Computed values

IrLa₂Ca in #160; r²SCAN; frequency of the lowest Γ-point optical mode (negative values denote imaginary frequencies) 49.98 cm⁻¹
L12 Ni₃Si, +2% strain along the [110] axis, no transverse cell relaxation; r²SCAN; frequency of the lowest Γ-point optical mode (negative values denote imaginary frequencies) 196.4 cm⁻¹
Ga₂SeS in #31; GGA-PBEsol; frequency of the lowest Γ-point optical mode (negative values denote imaginary frequencies) 53.99 cm⁻¹
In₃HfN₄ in #221, +0.8% isotropic strain within the (110) plane; HSE; frequency of the lowest Γ-point optical mode (negative values denote imaginary frequencies) 95.78 cm⁻¹
AuLi₄NI₂ in #71; PBEsol+U; frequency of the lowest Γ-point optical mode (negative values denote imaginary frequencies) -136.0 cm⁻¹
NaCl-type GaN, (111) biaxial strain, ε∥ = -3%, ε⊥ = 0; GFN1-xTB (tight binding); frequency of the lowest Γ-point optical mode (negative values denote imaginary frequencies) 155.5 cm⁻¹
Tl3TeBr in C2/m; HSE; frequency of the lowest Γ-point optical mode (negative values denote imaginary frequencies) 13.20 cm⁻¹
Ti₃STe₅ in #156, fixed Hf₃STe₅ cell; rVV10; frequency of the lowest Γ-point optical mode (negative values denote imaginary frequencies) 13.75 cm⁻¹
Ga2Al3As5 in I-4m2; r²SCAN; frequency of the lowest Γ-point optical mode (negative values denote imaginary frequencies) 65.31 cm⁻¹; Tr(κL)/3 at 300 K 38.44 W m⁻¹ K⁻¹; 300 K lattice thermal conductivity (LTC) transverse to the c axis 44.72 W m⁻¹ K⁻¹; Tr(κL)/3 at 300 K with zero isotopic mass variance 39.01 W m⁻¹ K⁻¹
AgCu₂Ir₂ in #12; r²SCAN; frequency of the lowest Γ-point optical mode (negative values denote imaginary frequencies) 50.89 cm⁻¹
AlInAg₂Pd₂Zr₂ in #115; GGA-PBEsol; frequency of the lowest Γ-point optical mode (negative values denote imaginary frequencies) 34.26 cm⁻¹; phonon resistivity ρph perpendicular to c at T = 300 K 39.52 μΩ·cm; c-axis ρe-ph at 300 K 46.49 μΩ·cm; total EPC strength λ 0.458; 300 K electron mean free path 4.799 nm
GaHg₂CuTe₃S in #8, +2.4% isotropic strain within the (001) plane; r²SCAN; frequency of the lowest Γ-point optical mode (negative values denote imaginary frequencies) 31.89 cm⁻¹
Mn₃Nb₂V in #123, fixed TaNb₂Mn₃ cell; HSE; frequency of the lowest Γ-point optical mode (negative values denote imaginary frequencies) 111.8 cm⁻¹
PtWZr₆ in #139; GGA-PBEsol; frequency of the lowest Γ-point optical mode (negative values denote imaginary frequencies) 98.46 cm⁻¹
InLaS₂ in #166; PET-MAD-S 1.6 (machine-learned potential); frequency of the lowest Γ-point optical mode (negative values denote imaginary frequencies) -63.71 cm⁻¹
Be₂SeTe in #122, +2.25% isotropic strain within the (100) plane; r²SCAN; frequency of the lowest Γ-point optical mode (negative values denote imaginary frequencies) 115.4 cm⁻¹; mean electronic dielectric constant ε∞ 6.289; long-wavelength index of refraction (isotropic average) 2.508